Computed values

crystal & theory & remark & result \\
\hline
Co3Pt on amorphous SiO2 & r2SCAN meta-GGA & a learned potential made the glass & effective work function 4.50 eV; work function of the parted electrode 4.64 eV; unrelaxed work of separation 0.826 J/m² \\
Tl$_3$Hf electrode on a-ZrO$_2$ & r2SCAN meta-GGA & a learned potential made the glass; this method failed a lab check: effective work function on HfO₂ & effective work function 3.65 eV \\
Mo3Ir on amorphous HfO2 & r2SCAN meta-GGA & a learned potential made the glass; this method failed a lab check: effective work function on HfO₂ & effective work function 3.96 eV \\
Ta$_3$Nb electrode on a-HfO$_2$ & r2SCAN meta-GGA & a learned potential made the glass; this method failed a lab check: effective work function on HfO₂ & effective work function 3.73 eV \\
Co3Ti on amorphous Al2O3 & r2SCAN meta-GGA & a learned potential made the glass; this method failed a lab check: effective work function on HfO₂ & effective work function 4.20 eV \\
TiV electrode on a-HfO$_2$ & r2SCAN meta-GGA & a learned potential made the glass; this method failed a lab check: effective work function on HfO₂ & effective work function 3.70 eV \\
Rh$_3$Al electrode on a-ZrO$_2$ & r2SCAN meta-GGA & a learned potential made the glass; this method failed a lab check: effective work function on HfO₂ & effective work function 4.43 eV \\
TiZr electrode on a-ZrO$_2$ & r2SCAN meta-GGA & a learned potential made the glass; this method failed a lab check: effective work function on HfO₂ & effective work function 3.71 eV \\
AlNb electrode on a-Al$_2$O$_3$ & r2SCAN meta-GGA & a learned potential made the glass; this method failed a lab check: effective work function on HfO₂ & effective work function 3.82 eV \\
V$_3$Hf electrode on a-ZrO$_2$ & r2SCAN meta-GGA & a learned potential made the glass; this method failed a lab check: effective work function on HfO₂ & effective work function 3.73 eV \\
Pb on amorphous HfO2 & r2SCAN meta-GGA & a learned potential made the glass; this method failed a lab check: effective work function on HfO₂ & effective work function 4.12 eV \\
VW on amorphous SiO2 & r2SCAN meta-GGA & a learned potential made the glass & effective work function 4.06 eV; work function of the parted electrode 4.01 eV; unrelaxed work of separation 2.10 J/m² \\
Sb$_3$Pb electrode on a-Al$_2$O$_3$ & r2SCAN meta-GGA & a learned potential made the glass; this method failed a lab check: effective work function on HfO₂ & effective work function 4.34 eV \\
CdTa on amorphous SiO2 & r2SCAN meta-GGA & a learned potential made the glass & effective work function 3.67 eV; work function of the parted electrode 3.83 eV; unrelaxed work of separation 0.303 J/m² \\
LaMg on amorphous Al2O3 & r2SCAN meta-GGA & a learned potential made the glass; this method failed a lab check: effective work function on HfO₂ & effective work function 3.34 eV \\
Sr on amorphous ZrO2 & r2SCAN meta-GGA & a learned potential made the glass; this method failed a lab check: effective work function on HfO₂ & effective work function 3.56 eV \\
Cd$_3$Mo electrode on a-HfO$_2$ & r2SCAN meta-GGA & a learned potential made the glass; this method failed a lab check: effective work function on HfO₂ & effective work function 3.85 eV \\
Hf$_3$Au electrode on a-HfSiO$_4$ & r2SCAN meta-GGA & a learned potential made the glass; this method failed a lab check: effective work function on HfO₂ & effective work function 3.98 eV \\
Ti$_3$Mg electrode on a-Al$_2$O$_3$ & r2SCAN meta-GGA & a learned potential made the glass; this method failed a lab check: effective work function on HfO₂ & effective work function 3.64 eV \\
SrTl on amorphous HfO2 & r2SCAN meta-GGA & a learned potential made the glass; this method failed a lab check: effective work function on HfO₂ & effective work function 3.32 eV \\
Ti3Hf on amorphous HfO2 & r2SCAN meta-GGA & a learned potential made the glass; this method failed a lab check: effective work function on HfO₂ & effective work function 3.49 eV \\
CaIr on amorphous Al2O3 & r2SCAN meta-GGA & a learned potential made the glass; this method failed a lab check: effective work function on HfO₂ & effective work function 3.34 eV \\
Re3Zr on amorphous Al2O3 & r2SCAN meta-GGA & a learned potential made the glass; this method failed a lab check: effective work function on HfO₂ & effective work function 3.89 eV \\
AuIr electrode on a-HfO$_2$ & r2SCAN meta-GGA & a learned potential made the glass; this method failed a lab check: effective work function on HfO₂ & effective work function 4.71 eV \\
CoMg electrode on a-ZrO$_2$ & r2SCAN meta-GGA & a learned potential made the glass; this method failed a lab check: effective work function on HfO₂ & effective work function 3.58 eV \\
Cu electrode on a-HfSiO$_4$ & r2SCAN meta-GGA & a learned potential made the glass; this method failed a lab check: effective work function on HfO₂ & effective work function 4.50 eV \\
Pb$_3$Ti electrode on a-ZrO$_2$ & r2SCAN meta-GGA & a learned potential made the glass; this method failed a lab check: effective work function on HfO₂ & effective work function 3.84 eV \\
Hf$_3$Ni electrode on a-HfSiO$_4$ & r2SCAN meta-GGA & a learned potential made the glass; this method failed a lab check: effective work function on HfO₂ & effective work function 4.02 eV \\
AgMo electrode on a-ZrO$_2$ & r2SCAN meta-GGA & a learned potential made the glass; this method failed a lab check: effective work function on HfO₂ & effective work function 4.00 eV \\
Ti$_3$Mg electrode on a-SiO$_2$ & r2SCAN meta-GGA & a learned potential made the glass & effective work function 3.38 eV; work function of the parted electrode 3.35 eV; unrelaxed work of separation 1.87 J/m² \\
Be$_3$Ti electrode on a-HfO$_2$ & r2SCAN meta-GGA & a learned potential made the glass; this method failed a lab check: effective work function on HfO₂ & effective work function 3.66 eV \\
Ru$_3$Ca electrode on a-HfO$_2$ & r2SCAN meta-GGA & a learned potential made the glass; this method failed a lab check: effective work function on HfO₂ & effective work function 3.38 eV \\